Simulation summary

With r²SCAN, we obtain for amorphous 55SiO2·34GeO2·11CaO (remark: a learned potential made the glass) a static dielectric constant of 5.521. With r²SCAN, we obtain for a-Ge37Te17Se46 (remark: a learned potential made the glass) a static dielectric constant of 14.223. Calculations on a-Zr0.61Al0.39O0.829N0.651 with r²SCAN (remark: a learned potential made the glass) yield a static dielectric constant of 20.543. Calculations on a-As18Sb24Se58 with r²SCAN (remark: a learned potential made the glass) yield a static dielectric constant of 18.389. Calculations on amorphous 67.6Ta2O5·12.6Al2O3·19.8ZrO2 with r²SCAN (remark: a learned potential made the glass) yield a static dielectric constant of 16.235. With r²SCAN, we obtain for amorphous 69.5ZrO2·23.5HfO2·7Al2O3 (remark: a learned potential made the glass) a static dielectric constant of 20.044. Calculations on amorphous As38Ge32Te30 with r²SCAN (remark: a learned potential made the glass) yield a static dielectric constant of 19.090. With r²SCAN, we obtain for a-(HfO2)0.78(ZrO2)0.22 (remark: a learned potential made the glass) a static dielectric constant of 20.879. Calculations on a-(Al2O3)0.69(La2O3)0.31 with r²SCAN (remark: a learned potential made the glass) yield a static dielectric constant of 13.887. Calculations on amorphous Y40Al30Hf17Ta13 oxide with r²SCAN (remark: a learned potential made the glass) yield a static dielectric constant of 18.411. Calculations on amorphous 72HfO2·22La2O3·6.1MgO with r²SCAN (remark: a learned potential made the glass) yield a static dielectric constant of 21.478. With r²SCAN, we obtain for amorphous Al69B16Si15 oxide (remark: a learned potential made the glass) a static dielectric constant of 6.751.